Task: estimate the r²SCAN result for CuZnZr2 (P4/mmm, #123).
Answer: absorption of a small sphere in water (400 to 700 nm) 17 μm²/μm³ and absorption of a small sphere in water (700 to 1350 nm) 5.0 μm²/μm³

Q: What does r²SCAN give for AlCoCrIr (F-43m, #216)?
A: The absorption of a small sphere in water (400 to 700 nm) is 6.7 μm²/μm³ and the absorption of a small sphere in water (700 to 1350 nm) is 4.2 μm²/μm³.

Task: estimate the r²SCAN result for AlPd2Zr (P6_3/mmc, #194).
Answer: absorption of a small sphere in water (400 to 700 nm) 12 μm²/μm³ and absorption of a small sphere in water (700 to 1350 nm) 9.5 μm²/μm³

Task: estimate the r²SCAN result for Dy7Co4InGe12 (P4/m).
Answer: absorption of a small sphere in water (400 to 700 nm) 12 μm²/μm³ and absorption of a small sphere in water (700 to 1350 nm) 4.7 μm²/μm³

Task: estimate the r²SCAN result for La4Mg3Pd (P4/mmm).
Answer: absorption of a small sphere in water (400 to 700 nm) 21 μm²/μm³ and absorption of a small sphere in water (700 to 1350 nm) 5.8 μm²/μm³

Q: What does r²SCAN give for BaAgCd2 (Cmcm)?
A: The absorption of a small sphere in water (400 to 700 nm) is 17 μm²/μm³ and the absorption of a small sphere in water (700 to 1350 nm) is 5.6 μm²/μm³.

Task: estimate the r²SCAN result for H6Li2NiPd (Fm-3m, #225).
Answer: absorption of a small sphere in water (400 to 700 nm) 27 μm²/μm³ and absorption of a small sphere in water (700 to 1350 nm) 8.8 μm²/μm³

Task: estimate the r²SCAN result for Al2Ca3Pt7 (R-3m, #166).
Answer: absorption of a small sphere in water (400 to 700 nm) 18 μm²/μm³ and absorption of a small sphere in water (700 to 1350 nm) 4.6 μm²/μm³

Q: What does r²SCAN give for La2MgAg (P4/mmm)?
A: The absorption of a small sphere in water (400 to 700 nm) is 24 μm²/μm³ and the absorption of a small sphere in water (700 to 1350 nm) is 6.2 μm²/μm³.

Q: What does r2SCAN+rVV10 give for CaAsI (P21/m)?
A: The absorption of a small sphere in water (400 to 700 nm) is 15 μm²/μm³ and the absorption of a small sphere in water (700 to 1350 nm) is 3.5 μm²/μm³.

Task: estimate the r²SCAN result for SrRhSn2 (Cmcm).
Answer: absorption of a small sphere in water (400 to 700 nm) 19 μm²/μm³ and absorption of a small sphere in water (700 to 1350 nm) 8.8 μm²/μm³

Q: What does r²SCAN give for Ag2CaSn (Pmmn, #59)?
A: The absorption of a small sphere in water (400 to 700 nm) is 16 μm²/μm³ and the absorption of a small sphere in water (700 to 1350 nm) is 3.2 μm²/μm³.

Q: What does r²SCAN give for InZrS2 (R3m)?
A: The absorption of a small sphere in water (400 to 700 nm) is 13 μm²/μm³ and the absorption of a small sphere in water (700 to 1350 nm) is 14 μm²/μm³.

Task: estimate the r²SCAN result for CuGaY (Pnma, #62).
Answer: absorption of a small sphere in water (400 to 700 nm) 23 μm²/μm³ and absorption of a small sphere in water (700 to 1350 nm) 6.0 μm²/μm³

Q: What does r²SCAN give for Ag4LaY3 (P4/mmm, #123)?
A: The absorption of a small sphere in water (400 to 700 nm) is 31 μm²/μm³ and the absorption of a small sphere in water (700 to 1350 nm) is 7.3 μm²/μm³.

Task: estimate the r²SCAN result for Au4InPd3 (Immm, #71).
Answer: absorption of a small sphere in water (400 to 700 nm) 21 μm²/μm³ and absorption of a small sphere in water (700 to 1350 nm) 5.5 μm²/μm³

Q: What does r²SCAN give for AuCa4 (Pm-3m, #221)?
A: The absorption of a small sphere in water (400 to 700 nm) is 60 μm²/μm³ and the absorption of a small sphere in water (700 to 1350 nm) is 6.4 μm²/μm³.

Q: What does r²SCAN give for Bi3O7Sc (C222_1, #20)?
A: The absorption of a small sphere in water (400 to 700 nm) is 9.2 μm²/μm³ and the absorption of a small sphere in water (700 to 1350 nm) is 8.7 μm²/μm³.

Task: estimate the r²SCAN result for CuGaIr (P-6m2, #187).
Answer: absorption of a small sphere in water (400 to 700 nm) 21 μm²/μm³ and absorption of a small sphere in water (700 to 1350 nm) 6.2 μm²/μm³

Q: What does r²SCAN give for AlB2-type zirconium diboride (P6/mmm, #191)?
A: The absorption of a small sphere in water (400 to 700 nm) is 14 μm²/μm³ and the absorption of a small sphere in water (700 to 1350 nm) is 4.7 μm²/μm³.

Task: estimate the r²SCAN result for Ag4Sn (I4/m, #87).
Answer: absorption of a small sphere in water (400 to 700 nm) 18 μm²/μm³ and absorption of a small sphere in water (700 to 1350 nm) 3.3 μm²/μm³

Task: estimate the r²SCAN result for Li3Sn2 (P2_1/m, #11).
Answer: absorption of a small sphere in water (400 to 700 nm) 18 μm²/μm³ and absorption of a small sphere in water (700 to 1350 nm) 4.7 μm²/μm³

Q: What does r²SCAN give for Al2BaIrMg (P4/mmm, #123)?
A: The absorption of a small sphere in water (400 to 700 nm) is 10 μm²/μm³ and the absorption of a small sphere in water (700 to 1350 nm) is 4.0 μm²/μm³.

Task: estimate the r²SCAN result for IrSi2Zr2 (Immm, #71).
Answer: absorption of a small sphere in water (400 to 700 nm) 15 μm²/μm³ and absorption of a small sphere in water (700 to 1350 nm) 4.8 μm²/μm³

Task: estimate the r²SCAN result for Mg2Ni2Sn (Immm).
Answer: absorption of a small sphere in water (400 to 700 nm) 17 μm²/μm³ and absorption of a small sphere in water (700 to 1350 nm) 6.3 μm²/μm³

Task: estimate the r²SCAN result for LuAu2 (I4/mmm).
Answer: absorption of a small sphere in water (400 to 700 nm) 18 μm²/μm³ and absorption of a small sphere in water (700 to 1350 nm) 7.5 μm²/μm³

Q: What does r²SCAN give for ScTiAl4 (F-43m)?
A: The absorption of a small sphere in water (400 to 700 nm) is 12 μm²/μm³ and the absorption of a small sphere in water (700 to 1350 nm) is 3.3 μm²/μm³.

Q: What does r²SCAN give for LaRu2C2 (Fddd)?
A: The absorption of a small sphere in water (400 to 700 nm) is 11 μm²/μm³ and the absorption of a small sphere in water (700 to 1350 nm) is 5.4 μm²/μm³.

Task: estimate the r²SCAN result for Au4BiGe3La2 (P-4m2, #115).
Answer: absorption of a small sphere in water (400 to 700 nm) 15 μm²/μm³ and absorption of a small sphere in water (700 to 1350 nm) 4.7 μm²/μm³

Task: estimate the r²SCAN result for C14 YMg2 (P63/mmc).
Answer: absorption of a small sphere in water (400 to 700 nm) 24 μm²/μm³ and absorption of a small sphere in water (700 to 1350 nm) 6.5 μm²/μm³

Task: estimate the r2SCAN+rVV10 result for La3S3Se (R-3, #148).
Answer: absorption of a small sphere in water (400 to 700 nm) 4.2 μm²/μm³ and absorption of a small sphere in water (700 to 1350 nm) 9.8 μm²/μm³

Task: estimate the r²SCAN result for C2FY4 (Imma, #74).
Answer: absorption of a small sphere in water (400 to 700 nm) 17 μm²/μm³ and absorption of a small sphere in water (700 to 1350 nm) 10 μm²/μm³